First-principles data

amorphous SiO2 film surface with an areal OH density of 4.1/nm², bis(cyclopentadienyl)dimethylhafnium adsorbed on a full inhibitor layer of acetic acid (bound by AcOH + OH* → C2H3O2* + H2O; 3.4 per nm²), less one molecule per cell,, 1.45 nm² cell by ωB97M-V//r2SCAN+rVV10 (remark: not checked against measurements; one patch of a glass that a learned potential made; the slab has a lower form) -> E_ads of the molecule (negative = bound) -0.89 eV
bare Ru(0001) slab, H2 adsorbed on a full inhibitor layer of butylphosphonic acid (bound by BuPO3H2 → PC4H10O3* + ½ H2; 5.7 per nm²), 1.57 nm² cell by optB88-vdW//r2SCAN+rVV10 (remark: r2SCAN+rVV10 missed its lab check on layers' densities and losses; includes a rearrangement of the surface) -> E_ads of the molecule (negative = bound) -0.15 eV
a-Si3N4 surface bearing 4.3 NH2 groups and 4.3 NH groups per nm², 2,2,6,6-tetramethyl-3,5-heptanedione (enol) adsorbed, 2.33 nm² cell by r2SCAN+rVV10 (remark: not checked against measurements; one patch of a glass that a learned potential made; the slab has a lower form) -> E_ads of the molecule (negative = bound) -0.86 eV
amorphous HfO2 film surface with an areal OH density of 6.7/nm², HfCl4 adsorbed on a full inhibitor layer of trimethoxy(phenyl)silane (bound by SiPh(OMe)3 + H* → SiC8H11O2* + CH4O; 2.5 per nm²), 1.19 nm² cell by optB88-vdW//r2SCAN+rVV10 (remark: not checked against measurements; one patch of a glass that a learned potential made) -> E_ads of the molecule (negative = bound) -0.97 eV
bare W(110) slab, (cyclopentadienyl)tris(dimethylamido)hafnium adsorbed on a full inhibitor layer of acetylacetone (enol) (bound by Hacac → C5H7O2* + ½ H2; 2.7 per nm²), 1.48 nm² cell by r2SCAN+rVV10 (remark: not checked against measurements) -> E_ads of the molecule (negative = bound) -0.81 eV
bare Mo(110) slab, Mo(CO)6 adsorbed on a full inhibitor layer of trimethylamine (bound by NMe3 → C3H8N* + ½ H2; 3.3 per nm²), less one molecule per cell,, 1.54 nm² cell by rev-vdW-DF2//r2SCAN+rVV10 (remark: not checked against measurements) -> E_ads of the molecule (negative = bound) -0.55 eV
amorphous Al2O3 with 7.2 OH per nm², carrying the product of O-H* + Ru(PhEt)(Et-chd) → O-Ru(PhEt)(Et-chd·H)*, H2 adsorbed, 1.11 nm² cell by ωB97M-V//r2SCAN+rVV10 (remark: not checked against measurements; one patch of a glass that a learned potential made; the slab has a lower form) -> E_ads of the molecule (negative = bound) -0.13 eV
bare Cu(111) slab, HfCl4 adsorbed on a full inhibitor layer of hexafluoroacetylacetone (enol) (bound by Hhfac → C5HO2F6* + ½ H2; 2.7 per nm²), 1.48 nm² cell by rev-vdW-DF2//r2SCAN+rVV10 (remark: not checked against measurements) -> E_ads of the molecule (negative = bound) -0.31 eV
pristine TiN(100), tricarbonyl(2,3-dimethylbutadiene)ruthenium adsorbed on a full inhibitor layer of acetic acid (bound by AcOH → C2H3O2* + ½ H2; 5.6 per nm²), less one molecule per cell,, 1.78 nm² cell by rev-vdW-DF2//r2SCAN+rVV10 (remark: not checked against measurements) -> E_ads of the molecule (negative = bound) -0.99 eV